Calculated properties

Task: estimate the r²SCAN result for an Ir-on-In substitution ($\mathrm{Ir_{In}}$) in InP (indium phosphide) (q = +2) (remark: such values missed their lab check, which had only other elements; one k-point can split like atoms by about 0.3 eV).
Answer: P 2p core-electron binding energy shift ΔCEBE referenced to defect-free bulk (initial-state model, mean of 4 atoms at a distance of 2.3 Å from the defect centre) 1.22 eV, In 3d core-electron binding energy shift ΔCEBE referenced to defect-free bulk (initial-state model, mean of 8 atoms at a distance of 4.1 Å from the defect centre) 0.51 eV and In 3d core-electron binding energy shift ΔCEBE referenced to defect-free bulk (initial-state model, mean of 3 atoms at a distance of 4.2 Å from the defect centre) 0.52 eV